First-principles data

crystal; symmetry; functional; phonon energy ħω below which 50% of the resistivity ρ(77 K) arises [meV]
intermetallic BaPtIn2; Cmcm; PBEsol with spin–orbit coupling; 8.5
CsCl-type LaTl; Pm-3m; r2SCAN meta-GGA; 4.3
Zr2SnC MAX phase; -; r2SCAN meta-GGA; 12
B2 HfRu; Pm-3m; r2SCAN meta-GGA; 17
intermetallic YNi2Cu3; P6/mmm; r2SCAN meta-GGA; 15
CrB-type SrGe; -; r2SCAN meta-GGA; 14
titanium copper phosphide (TiCu2P2); P-3m1; r2SCAN meta-GGA; 18
FeB-type HfSi; -; r2SCAN meta-GGA; 15
praseodymium nickel germanide (Pr3Ni4Ge4); Immm; r2SCAN meta-GGA; 12
barium iridium boride (BaIr2B2); I4/mmm; r2SCAN meta-GGA; 12
La2CuSb4; P-4m2; r2SCAN meta-GGA; 9.0
intermetallic Y2PdCuGa4; Amm2; r2SCAN meta-GGA; 13
PtAg3; Pm-3m; PBEsol with spin–orbit coupling; 12
intermetallic Sc3PtZn2; P-3m1; PBEsol with spin–orbit coupling; 7.2
zirconium tantalum nitride (ZrTa2N); P4/nmm; r2SCAN meta-GGA; 13
Sc5Sb4Te; I4/m; PBEsol with spin–orbit coupling; 13